First-principles data

According to PBEsol ΔSCF on r2SCAN+rVV10 geometries, a C atom (in CH3; bonded to 3 H, and to 3 W of the surface) of the adsorbed product of the step InMe3 → InMe2* + Me* on W(110), with half a layer of O in threefold hollows (2×1) (coverage 0.88 per nm²) (remark: not checked against measurements; the product may have lower forms) has a C 1s CLS (ref.: C bonded to 3 H and In in InMe3 gas, WF of adsorbate-free surface added) of -0.26 eV.
At the PBEsol on HSE06 geometries level, an Os dopant on an Al site in w-AlN (charge -1, spin 1, about C3v symmetry, nucleus: N with 3 Al at 1.87 Å and 1 Os at 2.17 Å, 2.17 Å from the atom with the most spin) shows an isotropic hyperfine parameter A_iso of ¹⁴N of -0.77 MHz, a nitrogen-14 anisotropic hyperfine parameter (A∥ − a)/2 of -0.37 MHz, a ¹⁴N nuclear quadrupole coupling constant of 2.09 MHz and an atomic spin population (Voronoi partitioning) of 0.034 electrons.
According to HSE06 + one-dimensional multiphonon theory, a complex of a S dopant on an O site and an O-site vacancy in monoclinic HfO2 (at O sites with 3 Hf neighbors (average 2.08 Å) and 3 Hf neighbors (average 2.08 Å), spin moment 1 μB in the -1 charge state and 0 μB in the -2 charge state) (remark: it has rearranged away from the named sites; one charge is never the lowest (negative U); such values missed their lab check badly, and real capture can be far faster) has a direct non-radiative multiphonon capture cross-section for electrons at 300 K, defect initially in charge state -1 of 3e-18 cm², a direct non-radiative multiphonon capture cross-section for electrons at 150 K, defect initially in charge state -1 of 6.6e-19 cm², a direct non-radiative multiphonon capture cross-section for electrons at 450 K, defect initially in charge state -1 of 6.1e-18 cm², a direct multiphonon electron capture coefficient at 300 K for the defect in charge state -1 of 2.8e-11 cm³/s and an E_a of the electron capture cross section around 300 K, defect initially in charge state -1 of 0.05 eV.
At the DD-r2SCAN level, a complex of a C dopant on an O site and a C dopant on an O site in α-Al2O3 (R-3c, #167) (lowest-energy structure taken separately for each charge) (remark: the supercell may bias an open shell's anisotropy; not checked against measurements) shows a ∂E^f/∂ε_biax, (001) plane, tensile ε > 0, q = +1, E_F = VBM of -204 meV/%, a strain sensitivity of the defect formation energy under [100] uniaxial tensile stress, signed minimum over orientations (q = +1, Fermi level at VBM) of -83 meV/% and a max ∂E_form/∂ε for [100] uniaxial stress, tension positive, maximum taken over orientations, charge state q = +1, ε_F = VBM of -60 meV/%.
At the DFT (r2SCAN) level, a F dopant on a Te site in zinc blende CdTe (charge -1, C2v symmetry, atom: the defect's F, with 2 Cd as neighbours) shows a largest principal self-force constant with all other atoms frozen of 7.79 eV/Å², a middle eigenvalue of the on-site force-constant matrix with all other atoms held fixed of 1.22 eV/Å² and a self-force constant along the softest principal axis with the rest of the lattice frozen of 0.48 eV/Å².
According to r2SCAN on r2SCAN+rVV10 geometries, a surface Zr atom (bonded to 6 O, and to F of the adsorbate; 1.3 Å below the adsorbate-free surface's top heavy atom; one of 2 alike) beside intact adsorbed BF3 on bare (-111) surface of monoclinic ZrO2 (surface coverage 0.75 nm⁻²) has a Bader atomic charge q(Zr) in the electronic ground state of 2.67 e, an atoms-in-molecules (AIM) charge on Zr with the core vacancy present and its charge counted of 2.72 e and a range of initial-state Zr 3d5/2 core-level shifts among like atoms (max − min) of 0.10 eV.
At the DFT (r2SCAN) level, an O atom (of a hydroxyl; neighbours Ga at 1.87 Å (which has 5 O), In at 2.16 Å (6 O); H at 0.994 Å; 0.99 Å from the defect) at interstitial H (charge -1; as a hydroxyl; nearest metals Ga at 2.4 Å, In at 2.6 Å, Ga at 2.8 Å, In at 3.0 Å and In at 3.1 Å) in amorphous indium-gallium oxide (2:1 In:Ga) (remark: such values missed their lab check; a learned potential made the glass; metals trap two of the electrons, and in HSE06 such forms are almost never as stable as charge +1) shows a nuclear quadrupole coupling constant C_Q of ¹⁷O of -5.03 MHz and an asymmetry parameter η of the electric field gradient tensor of 0.83.
According to ωB97M-V//ωB97X-D3(BJ), cleavage of free SeCl(NiPr2)⁺ into Se(NiPr2) and Cl with the charge retained on the Cl fragment (remark: not checked against measurements; the ion is at best metastable) has a ΔE of dissociation at 0 K of 7.67 eV.
At the RPBE level, Ti replacing Al at the coincidence heterointerface of RuAl(110) and the N-terminated (111) face of TiN (solute coverage 1 atom per 1.64 nm², 13:21 coincidence cell, 11.3° rotation, TiN strained 1.7% and -1.2%) (remark: the same calculation in r2SCAN missed its lab check; an idealized interface, with no sites tried inside the TiN) shows a change in Griffith work of interfacial separation per solute atom (Rice-Wang, negative if embrittling), solute on the TiN fracture surface of 0.60 eV.
According to HSE06 (partly with r2SCAN force constants) + T-matrix and Boltzmann transport, a Pb dopant on an In site in zinc blende InAs (F-43m, #216) (q = +1, defect density 1×10²⁰ cm⁻³, without phonon-carrier scattering) (remark: the same calculation in r2SCAN missed its lab check on dopants that give free carriers; the defect's scattering is probably a little low) has an average phonon-defect relaxation rate 1/τ at 0.5 THz, force-constant change only of 0.0038 ns⁻¹, an average phonon-defect relaxation rate 1/τ at 1 THz, force-constant change only of 0.11 ns⁻¹, an average phonon-defect relaxation rate 1/τ at 1.5 THz, force-constant change only of 4.3 ns⁻¹ and an average phonon-defect relaxation rate 1/τ at 2 THz, force-constant change only of 6.0 ns⁻¹.
According to HSE06 on r2SCAN geometries, an O atom (bonded to 2 In, 1 Ga and 1 Zn; 1.82 Å from the defect) at interstitial H (charge +1; as a hydroxyl; nearest metals Ga at 2.5 Å, Zn at 2.6 Å, Zn at 2.8 Å, In at 2.9 Å and In at 2.9 Å) in amorphous In-Ga-Zn oxide (In:Ga:Zn = 2:3:1) (remark: such values missed their lab check; a learned potential made the glass) has a nuclear quadrupole coupling constant C_Q of ¹⁷O of -1.83 MHz.
At the DFT (r2SCAN) level, a freestanding [100]-oriented nanowire, 2.05 nm in diameter, of Nb (Im-3m, #229) (longitudinal transport at 300 K, 60 atoms per period, from projections onto atom-centered spheres) (remark: the k-mesh may miscount a channel) shows a G_undercoordinated/G_total (ballistic) of 45.0 %.
At the optB88-vdW//rev-vdW-DF2 level, the reaction Mo(CH2CHCH2)Cp(CO)2* + O* → MoCp(CO)2* + CH2CH(CH2)O* on Mo(111) (remark: the same calculation in rev-vdW-DF2 missed its lab check; a lower path, on which other bonds change too, may exist; the barrier may be far too high, as the path may not begin at the reactant's lowest pose; only an estimate, as no saddle converged) shows an E_a relative to separately adsorbed reactants of 1.31 eV.
At the r2SCAN+rVV10 level, MgCp2 adsorbed on bare β-Ga2O3(010) (associative (non-dissociative) adsorption at 0.73 nm⁻²) (remark: partly dissociated, with a bond stretched by over 18%; the surface is metastable, as it has a lower form; a bond of the surface opens) shows an adsorbate-induced shift of the vacuum level of -0.86 eV.
According to rev-vdW-DF2, the reaction Ir(MeCp)(chd)* → Ir(cyclo[CH2CHCHCHCHCH])(MeCp)* + H* on Ir(211) precovered with 5.5 H per nm² (1.82 nm² cell, chd: 1,3-cyclohexadiene) has a carbon-hydrogen distance in the activated complex (bond being broken) of 1.16 Å, a ν_imag of the transition state (magnitude, slab frozen) of 160 cm⁻¹, a net Bader charge of the adsorbate at the transition state of -0.15 e and a ZPE(TS) − ZPE(reactant state) of -0.07 eV.
According to transition-state theory on rev-vdW-DF2//r2SCAN+rVV10, the reaction C2H2(g) → C2H2* (addition to dangling bonds; one C atom bonds to each site) at two top atoms that face each other across a trough (bare Si and bare Si) on otherwise H-passivated Si(110) surface (cell cross-section 1.25 nm² parallel to the surface) (remark: r2SCAN+rVV10 missed its lab check on barriers) has a log10 r (r in s⁻¹ per free site), from the gas phase at 1 Torr and 400 °C of 4.7, a log10 r (r in s⁻¹ per free site), from the gas phase at 1 Torr and 600 °C of 4.7, a log10 r (r in s⁻¹ per free site), from the gas phase at 1 Torr and 800 °C of 4.7 and a log10 r (r in s⁻¹ per free site), from the gas phase at 1 Torr and 1000 °C of 4.7.
According to LAK on r2SCAN geometries, an O atom (bonded to 3 In at 2.05 to 2.09 Å) in amorphous indium gallium zinc oxide with an atomic ratio of In:Ga:Zn = 3:1:1 (defect-free quenched configuration #6) (remark: such values missed their lab check; a learned potential made the glass) has a nuclear quadrupole coupling constant C_Q of ¹⁷O of 3.50 MHz.
At the DFT (r2SCAN) level, the 54 Zn atoms in amorphous indium-zinc oxide (1:3 In:Zn) (defect-free quenched configuration #5) (remark: not checked against measurements; a learned potential made the glass) shows a σ of the initial-state Zn 1s CLS over atoms of 0.23 eV, a most negative Zn 1s core-level binding-energy shift from the average (initial-state approximation) of -0.50 eV and a most positive initial-state Zn 1s chemical shift from the average binding energy of these zinc atoms of 0.45 eV.
At the PBEsol on HSE06 geometries level, a complex of a B dopant on a Si site and a B dopant on a Si site in zircon-type HfSiO4 (charge -1, spin 1/2, about C1 symmetry, nucleus: O with 1 B at 1.63 Å and 2 Hf at 2.31 to 2.32 Å, with the most spin) (remark: this charge is never the stable one) shows an isotropic part of the ¹⁷O hyperfine tensor of -22.6 MHz, an axial component of the ¹⁷O hyperfine tensor, (A∥ − A_iso)/2 of -79.5 MHz, a ¹⁷O C_Q of -6.46 MHz and an atomic spin population (Voronoi partitioning) of 0.540 electrons.
At the RPBE//r2SCAN+rVV10 level, the etch step *Ga + *OH + HF(g) + NH3(g) → *Ga-F + H2O(g) + NH3(g) (HF turning OH into H2O, with NH3 as the proton's relay) on GaN(10-10) with all top-layer Ga and N atoms singly terminated by OH and H, respectively (computational cell spanning 0.99 nm² in the surface plane) (remark: not checked against measurements) shows a coadsorption energy E_coads of both reactant molecules (negative = bound) of -0.53 eV, a net energy change from isolated reactants to isolated products of -0.33 eV, a ΔE_r for the most favorable site identified (isolated reactants → isolated products) of -0.33 eV, a reaction energy from separated reactants to adsorbed products of -0.35 eV and a total desorption energy of the two gaseous products of 0.02 eV.
At the optB88-vdW//rev-vdW-DF2 level, formation of adsorbed CH3CH(CH3)CH3 from Al(CH3CH(CH2)CH3)* and H*, leaving Al*, on the Al-terminated Ni2Al3(10-11) facet (remark: the same calculation in rev-vdW-DF2 missed its lab check) shows an E_a relative to separately adsorbed reactants of 1.94 eV.
According to DFT (PBEsol), sphalerite-structure Al0.75Sc0.25N:(Zn,Ti) with 8.33 at.% Zn and 8.33 at.% Ti relative to all cations (fully relaxed Al28Sc12Ti4Zn4N48 supercell, one special quasi-random structure) (remark: not checked against measurements) has an energy relative to the wurtzite-type (B4) structure of 89.1 meV per formula unit.
According to harmonic transition-state theory on optB88-vdW//rev-vdW-DF2, surface decomposition of CH3CH(CH3)NC(CH3)NC(CH3)CH3* to CH3CH(CH2)NC(CH3)NC(CH3)CH3* + H* on the Al termination of NiAl(100) (remark: the same calculation in rev-vdW-DF2 missed its lab check on barriers) has a log10 k_fwd (s⁻¹) at 200 °C of 0.9, a log10 k_fwd (s⁻¹) at 300 °C of 2.8, a log10 k_fwd (s⁻¹) at 400 °C of 4.1, a log10 k_b (s⁻¹ per site, unit coverages) at 300 °C of -2.9 and a log10 of the reaction probability per incident gas molecule at 300 °C of 0.0.
At the r2SCAN ΔSCF on HSE06 geometries level, an O atom (bonded to 3 Si at 1.80 to 1.90 Å; 2.6 Å from the defect's centre; 0.4 Å into the 4H-SiC from the interface at the C face (000-1) of 4H-SiC) at a Si vacancy (charge +1; spin moment 1 μB; 1.4 Å into the 4H-SiC from the interface at the C face (000-1) of 4H-SiC) in a stack of SiO2/4H-SiC (polar faces) (remark: atoms' shifts narrowly missed their lab check; one small model of the interface; the mean of any spin-split line; atoms move off their sites) shows a ΔBE (O 1s, same atom, with defect minus without) of 1.91 eV.